Simulation summary

V₂O₃ (vanadium sesquioxide) [P2₁/c] | r2SCAN+U | bulk modulus: 223 GPa [measured: V2O3 (karelianite, R-3c): bulk modulus = 175 GPa (isothermal, high-pressure XRD)]
TlZr2O2 [I4/mmm] | r2SCAN | bulk modulus: 129 GPa
Cu₃FeO₆ [Ibca] | r2SCAN+U | bulk modulus: 170 GPa
Fe₃Co [P4/mmm] | r2SCAN | bulk modulus: 198 GPa
LiFeV₂O₇ [Cc] | r2SCAN+U | bulk modulus: 47 GPa
Li₃NiMnAlMo₂O₈ [C222] | r2SCAN+U | bulk modulus: 155 GPa
TiO₂ (titanium dioxide) [P2₁/c] | r2SCAN | bulk modulus: 226 GPa [measured: TiO2 (tetragonal): bulk modulus = 215 GPa (single crystal, adiabatic, ultrasonic)]
CNCl (cyanogen chloride) [Pmmn] | r2SCAN+rVV10 | bulk modulus: 11 GPa